When lithium cyanate [R3m] is calculated with r2SCAN, the ΔEf is -1.07 eV per atom. When Li4ZnBeO4 [I-42m] is calculated with r2SCAN, the ΔEf is -1.93 eV per atom. When alpha-Zr2N2S is calculated with r²SCAN+rVV10, the ΔEf is -2.03 eV per atom. When MgAl2S4 [Fd-3m] is calculated with r2SCAN, the ΔEf is -1.38 eV per atom. We ran r2SCAN on Ir2CsSi2 [I4/mmm] and found that its ΔEf is -0.50 eV per atom. We ran PBE on Ti2CsSe3S [R-3m] and found that its ΔEf is -1.28 eV per atom. When FeSi (P213) is measured, the formation enthalpy is -80.33 kJ/mol (298 K). When naquite (iron monosilicide) is calculated with r2SCAN, the ΔEf is -0.28 eV per atom. When AlPrSi [I4_1md] is calculated with r2SCAN, the ΔEf is -0.73 eV per atom.